formula, system, theory, remark, quadrupole coupling C_Q of ¹⁷O [MHz], field-gradient asymmetry η
low-density a-InGaZnO4 (ρ = 5.53 g/cm³), "O atom (bonded to 2 Ga and 1 Zn; 2.89 Å from the defect) at interstitial H (charge +1; as a hydroxyl; nearest metals Ga at 2.3 Å, Zn at 2.6 Å, Zn at 2.7 Å, Ga at 2.9 Å and In at 3.1 Å)", r2SCAN, such values missed their lab check; a learned potential made the glass, 5.22, 0.38